First-principles data

* CuGeF6 (space group P-1): MS-B86bl calculated band gap 0.98 eV
* BaC2N2Se2 (space group C2/c): HSE06 calculated band gap 4.55 eV